r2SCAN+rVV10 predicts that the reaction O-H* + Hf(NO3)4 → O-Hf(NO3)3* + HNO3 at a full inhibitor layer of (dimethylamino)trimethylsilane (bound by SiMe3(NMe2) + H* → SiC3H9* + C2H7N; 2.5 per nm²) on a-HfO2 (6.7 OH/nm²) (lateral cell area: 1.19 nm²) (remark: not checked against measurements; from a constrained structure, not a true saddle; one patch of a glass that a learned potential made) has a transition-state energy relative to the separated reactants of 0.20 eV, a reaction barrier from the adsorbed state of 0.87 eV and a ΔE‡ shift of the TS level by the inhibitor (inhibited − uninhibited, best site on each) of 1.77 eV.